Computed values

triclinic KHg2NpBr8 in P-1 was studied in r2SCAN+rVV10, where its μ_0M_s equals 0.11 T.